| compound | theory | Sc-C distance (reacting bond in the first reactant) [Å] | Sc-C Mayer bond order (reacting bond in the first reactant) | Hirshfeld charge on the Sc in the first reactant [e] | H-Cl distance (reacting bond in the second reactant) [Å] | H-Cl Mayer bond order (reacting bond in the second reactant) |
|---|---|---|---|---|---|---|
| the gas-phase protolysis ScCp2Cl + HCl → ScCpCl2 + CpH | ωB97X-D3(BJ) | 2.44 | 1.82 | 0.44 | 1.28 | 0.99 |